Computed values

adlayer of dmbd on Ru(10-11), 1.59 nm² cell, dmbd: 2,3-dimethylbutadiene by optB88-vdW//rev-vdW-DF2 (remark: not checked against measurements) → coverage-averaged adsorption energy at 0.6/nm², per adsorbate, negative when stable -2.62 eV, coverage-averaged adsorption energy at 1.3/nm², per adsorbate, negative when stable -2.45 eV, coverage-averaged adsorption energy at 1.9/nm², per adsorbate, negative when stable -2.47 eV, coverage-averaged adsorption energy at 2.5/nm², per adsorbate, negative when stable -2.40 eV, coverage-averaged adsorption energy at 3.2/nm², per adsorbate, negative when stable -1.85 eV, coverage-averaged adsorption energy at 3.8/nm², per adsorbate, negative when stable -1.47 eV
gas-phase DEA reaction CF₃SH + e⁻ → CF₃S + H⁻, parent molecule: trifluoromethanethiol by CCSD(T)//ωB97X-D3(BJ) (remark: not checked against measurements) → thermodynamic threshold energy at 0 K 3.13 eV
amorphous Hf2Si2O5N2, reaction Si-O + H2O → Si-OH + H-O of one molecule with one Si-O bond, at one 1.7 Å bond picked as typical, with the attacked Si bonded to 3 O and 1 N, and the leaving O to 2 Si and 1 Hf at angles of 121° and 127° to the bond by rev-vdW-DF2 on r²SCAN+rVV10 geometries (remark: barely checked against measurements; a learned potential made the glass; other bonds change too; probably about 0.2 eV too low, to judge by coupled cluster on molecules; the search is unsure in glasses with a metal; includes the molecule's move from another atom, where it may react more easily) → activation energy relative to the molecule's lowest-energy state next to the bond 1.92 eV
the gas-phase reaction Mo(cyclo[CH2CHCHCHCHCHCH])(CO)2 + SiH3NHSiH3 → MoH(cyclo[CH2CHCHCHCHCHCH])(N(SiH3)2)(CO)2, second reactant: a molecular model of an imide bridge; surface modeled: silicon nitride by PW6B95-D3(BJ)//ωB97X-D3(BJ) (remark: not checked against measurements) → molar reaction enthalpy ΔrH at T = 298 K -50.3 kJ mol⁻¹
amorphous In-Ga-Zn-O (In:Ga:Zn = 1:1:2), Ga atom (bonded to 4 O; 3.21 Å from the defect) at an O vacancy holding one H (charge +1; as H on metal; the missing O was bonded to 1 Ga and 2 Zn; nearest metals Zn at 1.7 Å, Zn at 1.8 Å, Ga at 2.6 Å, Zn at 3.1 Å and Ga at 3.2 Å) by DFT-r2SCAN (remark: such values missed their lab check; a learned potential made the glass) → quadrupole interaction constant C_Q of the ⁷¹Ga nucleus 13.8 MHz, quadrupolar asymmetry parameter ηQ 0.72
alpha-quartz silicon dioxide [P3₂21], interstitial silicon (Siᵢ), charge +3, spin 1/2, about C1 symmetry, nucleus: O with 3 Si at 1.71 to 1.77 Å, 1.77 Å from the atom with the most spin by r²SCAN on HSE06 geometries (remark: this charge is never the stable one) → nuclear quadrupole coupling constant of ¹⁷O 5.70 MHz, Voronoi spin population of the atom 0.066 electrons
polar orthorhombic HfO₂ with both Si substitution (3.12% of cation sites) and uncompensated O-site vacancies (1.56% of O sites), cell and ions relaxed to zero stress, single Hf₃₁SiO₆₃ SQS cell, single-domain state, 1 along the long axis, 3 along P measured from the fluorite phase by r²SCAN+rVV10 (remark: not checked against measurements) → stiffness matrix element C44 95 GPa, stiffness matrix element C55 90 GPa, stiffness matrix element C66 128 GPa
gas-phase dissociative electron attachment e⁻ + PhCN → C7H4N⁻ (SMILES N#Cc1[c]cccc1) + H, parent molecule: benzonitrile by B2GP-PLYP-D3(BJ)//ωB97X-D3(BJ) (remark: not checked against measurements) → thermodynamic threshold energy at 0 K 2.93 eV
gas-phase reaction HfCpCl3 + Si(CH3)(OSiH3)3 → Hf(CH3)CpCl2 + SiCl(OSiH3)3, second reactant: a molecular model of a methyl; surface modeled: a low-k organosilicate by transition-state theory with Eckart tunneling on r²SCAN-D4//ωB97X-D3(BJ) (remark: not checked against measurements; another of the model's groups binds in the highest saddle, which may lie too low) → log10 k_HPL at 100 °C (k in cm³/molecule/s) -42.3, log10 k_HPL at 200 °C (k in cm³/molecule/s) -37.2, log10 k_HPL at 300 °C (k in cm³/molecule/s) -33.8, log10 k_HPL at 400 °C (k in cm³/molecule/s) -31.4
monoclinic gallia, platinum replacing gallium (PtGa), 6-fold O-coordinated Ga site, mean distance 2.00 Å, total magnetic moment 0 μB for q = +1 and 1 μB for q = 0 by HISS + one-dimensional multiphonon theory with HSE06 coupling (remark: the host also self-traps holes; such values missed their lab check badly, and real capture can be far faster) → direct multiphonon hole capture cross-section at room temperature, charge state 0 1.3e-24 cm²
transition state in the aqueous cleavage of the Ti-O bond of Ti(OH)3-OTi(OH)3 (a cluster model of TiO2) by water (helped by NH3), 3 further explicit waters, etchant at 1 mol/L, hydrolysis; at this point: Ti-O breaks by ωB97M-V/SMD//B3LYP-D4 → Wiberg bond order between the central Ti and the leaving O 0.08, IAO partial charge of the central Ti 1.50 e, IAO-derived partial atomic charge on the O being displaced -0.84 e
(0001) surface of β-Si₃N₄ bearing 6.0 NH₂ and 6.0 NH per square nanometer, band of the symmetric N-H stretch of weakly hydrogen-bonded NH2 bonded to Si (2 modes per cell) at the reacting site after the step N-H* + Si(nPr)Cl3 → N-Si(nPr)Cl2* + HCl, supercell cross-section 1.5 nm² by r²SCAN+rVV10 (remark: the product may have lower forms) → average interatomic distance in the bonds that stretch 1.011 Å, Cartesian interatomic force constant along the bond 41.9 eV/Å², hydrogen-bond length from H to Cl or N 2.50 Å
a-InGaZnO₄ (cooling rate 3 K/ps), In atom (neighbours O at 2.10, 2.12, 2.17, 2.21 and 2.41 Å; nearest metal In at 3.18 Å; 2.02 Å from the defect) at an O vacancy (charge +1; the missing O was bonded to 2 In and 1 Zn; nearest metals Zn at 1.9 Å, In at 2.0 Å, In at 2.0 Å, Ga at 3.3 Å and Zn at 3.6 Å) by HSE06 on r²SCAN geometries (remark: not checked against measurements; a learned potential made the glass; this method's Ga and In couplings were 30 to 70% too small in two measured radicals; the isotropic part lacks core polarization; this form is never the stable one in HSE06) → ¹¹⁵In Fermi contact hyperfine coupling 1355 MHz, A_min(¹¹⁵In) (hyperfine principal value of smallest magnitude) 1318 MHz, principal ¹¹⁵In hyperfine coupling constant of intermediate magnitude 1319 MHz, largest-magnitude eigenvalue of the In-115 hyperfine matrix 1428 MHz
3C-SiC [F-43m], B on Si's site, 3C polytype, charge 0, spin 1/2, about C3v symmetry, nucleus: Si with 4 C at 1.86 to 1.90 Å, 1.86 Å from the atom with the most spin, mean of 3 alike by DD-PBE0 on HSE06 geometries → Voronoi spin population of the atom 0.007 electrons
gas-phase dissociative electron attachment e⁻ + Rh(MeCp)(cod) → Rh(cod) + MeCp⁻, cod: 1,5-cyclooctadiene by r²SCAN-D4//ωB97X-D3(BJ) (remark: not checked against measurements) → thermodynamic threshold energy at 0 K 2.34 eV
an adlayer of CH on Si-terminated ZrSi2(021) (axes c < a < b), 0.92 nm² cell by r²SCAN+rVV10//rev-vdW-DF2 (remark: not checked against measurements; the surface itself rearranges) → average formation energy per adsorbed species at 8.7 per square nanometre, relative to CH₄ and H₂ in the gas phase 1.52 eV, average formation energy per adsorbed species at 10.9 per square nanometre, relative to CH₄ and H₂ in the gas phase 1.66 eV
bare Mo(110), O atom (bonded to C, and to Mo of the surface) of intact adsorbed tricarbonyl(1,3-cyclohexadiene)ruthenium, coverage 0.89 per nm² by RPBE ΔSCF on r²SCAN+rVV10 geometries (remark: not checked against measurements) → core-level O 1s binding-energy shift (relative to O bonded to C in gaseous Ru(chd)(CO)3, after adding the adsorbate-free surface's work function) -3.81 eV
a-HfO₂ with an OH site density of 6.7 sites/nm², reaction O-H* + Hf(OtBu)4 → O-Hf(OtBu)3* + tBuOH (Hf(OtBu)4 = tetrakis(tert-butoxo)hafnium) at a full inhibitor layer of butylphosphonic acid (bound by BuPO3H2 + OH* → PC4H10O3* + H2O; 3.3 per nm²), less one molecule per cell,, 10 Pa gas pressure, 1.19 nm² cell by transition-state theory on ωB97M-V//r²SCAN+rVV10 (remark: not checked against measurements; a surface atom is drawn up, over an unknown barrier; an unconfirmed saddle; one patch of a glass that a learned potential made; with estimated vibrations) → log kb (base 10, backward reaction, s⁻¹) at 250 °C 11.3, log10 of the reactive sticking probability at 250 °C -4.8
t-zirconium oxide, cobalt interstitial defect (Coᵢ) by DD-RSH-CAM (remark: a lower state may be missing; less sure for a partly filled d or f shell; this method missed its lab check) → ε(3+/5+) − Ev 2.15 eV, Ec − ε(3+/5+) 4.52 eV, ε(2+/3+) − Ev 2.27 eV, Ec − ε(2+/3+) 4.40 eV, ε(+/2+) − Ev 4.82 eV, Ec − ε(+/2+) 1.84 eV
electron-impact cracking of Co(CO)(NO) gas to Co(CO)⁺ + NO + 2e⁻ by B2GP-PLYP-D3(BJ)//ωB97X-D3(BJ) (remark: not checked against measurements) → thermodynamic threshold energy at 0 K 8.57 eV
the gas-phase reaction MoOF4 + SiH3OH → MoO(OSiH3)F3 + HF, second reactant: a molecular model of a lone silanol, in its smallest model; surface modeled: silica by CCSD(T)//ωB97X-D3(BJ) (remark: not checked against measurements) → molar reaction enthalpy ΔrH at T = 298 K -9.4 kJ mol⁻¹
Ge (Fd-3m) with Sb on 1.85% of the Ge sites (8.1×10²⁰ cm⁻³), periodic array of neutral dopants, at the undoped r2SCAN lattice, no spin-orbit coupling, conduction band edge taken at L by DFT-r2SCAN (remark: not checked against measurements) → Γ-valley offset from the conduction band edge in the undoped material -0.062 eV, Γ-valley energy relative to the conduction band edge (doped minus undoped) 0.023 eV, energy of the conduction-band valley 0.81 of the way from the zone centre to X in the undoped crystal, measured from the conduction-band edge 0.346 eV, doping-induced change in the Δ-valley energy (k = 0.81 ΓX) relative to the conduction band edge -0.019 eV
non-crystalline In₂O₃, In atom (bonded to 6 O; 2.64 Å from the defect) at interstitial H (charge -1; as H on metal; nearest metals In at 1.9 Å, In at 1.9 Å, In at 2.6 Å, In at 2.6 Å and In at 3.8 Å) by HSE06 on r²SCAN geometries (remark: such values missed their lab check, which had only other elements; a learned potential made the glass; usually not the lowest form at this charge) → ¹¹⁵In nuclear quadrupole coupling constant (C_Q) 235 MHz
titanium mononitride (TiN) [Fm-3m], unsupported (111) film with a thickness of 3.06 nm, made, 25 atomic layers thick, Ti-terminated top and bottom, current in the [1-21] direction at 300 K by RPBE on rescaled r²SCAN geometries (remark: not checked against measurements) → ballistic Landauer conductance per unit width at μ − EF = -0.2 eV 25.2 G₀/nm, ballistic Landauer conductance per unit width at μ − EF = -0.1 eV 26.7 G₀/nm, ballistic Landauer conductance per unit width at μ − EF = +0.1 eV 29.4 G₀/nm, ballistic Landauer conductance per unit width at μ − EF = +0.2 eV 30.3 G₀/nm
Mn at the coincidence-site interface formed by Mo(110) and 3C-SiC(111) with Si termination, solute coverage 1 atom per 0.84 nm², 6:5 coincidence cell, 19.5° rotation, SiC strained 2.3% and 0.2% by DFT-r2SCAN (remark: not checked against measurements; an idealized interface, with no sites tried inside the SiC) → free-surface segregation energy of a substitutional solute in molybdenum, segregated to the Mo fracture surface (negative if bound) -0.79 eV
amorphous In-Zn oxide (In:Zn = 1:1), O atom (bonded to 1 In and 2 Zn; to 1 In and 3 Zn without the defect; 2.70 Å from the defect) at interstitial H (charge +1; as a hydroxyl; nearest metals Zn at 2.5 Å, Zn at 2.6 Å, Zn at 2.6 Å, Zn at 2.7 Å and Zn at 2.7 Å) by HSE06 on r²SCAN geometries (remark: such values missed their lab check; a learned potential made the glass; the structure isn't a minimum in HSE06; includes a lasting rearrangement of the glass) → C_Q(¹⁷O) 3.20 MHz
a shorted capacitor of polar (Pca21) Hf0.5Zr0.5O2 (111) between Ir(111) electrodes, 6 cation planes thick, ordered alloy, fcc Ir strained to fit the film, abrupt single-domain model, polarization counted from cubic fluorite by LDA on r²SCAN+rVV10 geometries (remark: the same calculation in HSE06 missed its lab check) → φBn at the interface where P points from the electrode into the film 1.78 eV, Schottky barrier for electrons ΦBn (P toward the contact) 1.91 eV, hole barrier height for polarization directed away from the interface 2.17 eV, Schottky barrier for holes ΦBp (P toward the contact) 2.04 eV
Co native oxide surface model: wurtzite CoO(0001), 5.7 OH/nm², all bridging, reaction O-H* + Hf(OiPr)4 → O-Hf(OiPr)3* + iPrOH (Hf(OiPr)4 = tetraisopropoxohafnium), simulation cell cross-section 1.40 nm² by r²SCAN+rVV10 → length of the new Hf-O bond in the product 1.95 Å
free pair of neutral beryllium and manganese atoms, lowest state identified, negative values mean the manganese end is negative by scalar-relativistic r²SCAN → dipole moment at R = 0.8 Å 2.71 D, dipole moment at R = 0.9 Å -1.00 D, dipole moment at R = 1 Å 0.36 D, dipole moment at R = 1.1 Å 1.26 D, dipole moment at R = 1.2 Å 1.72 D, dipole moment at R = 1.3 Å 1.88 D
transition state of the gas-phase protolysis Pt(MeCp)(CH3)3 + HCl → Pt(MeCp)(CH3)2Cl + CH4, singlet channel, step 1 out of 2 by ωB97X-D3(BJ) → scissile Pt–C bond distance 2.28 Å, Mayer bond order of the Pt–C bond broken in the reaction 0.54, scissile H–Cl bond distance 1.88 Å, Mayer bond order of the H–Cl bond broken in the reaction 0.34, separation of the platinum and chlorine atoms between which the reaction forms a bond 3.35 Å, Pt-Cl Mayer bond order (bond formed by the reaction) 0.16
HfO₂ (polar orthorhombic Pca2₁) doped with Al on 6.25% of the cation sublattice and charge-balanced by vacancies on 1.56% of O sites, (001) thin film under 0% biaxial strain, one quasirandom Hf₃₀Al₂O₆₃ supercell by r²SCAN+rVV10 → cell volume normalised by the number of cation sites 32.85 Å3, mean polar displacement of the anions from their fluorite sites 0.242 Å, in-plane film stress, averaged over the two in-plane directions (tensile > 0) 0.0 GPa
O vacancy occupied by a single H atom in amorphous In-Ga-Zn-O (In:Ga:Zn = 3:1:2), site-averaged by DD-PBE0 (remark: a learned potential made the glass; not checked against measurements) → reaction energy per H for filling the vacancy from H₂ gas (negative = favorable), charge state 0 when empty and +1 when filled, Fermi level at the CBM -0.25 eV, reaction energy per H for filling the vacancy from H₂ gas (negative = favorable), charge state +2 when empty and +1 when filled, Fermi level at the CBM -0.51 eV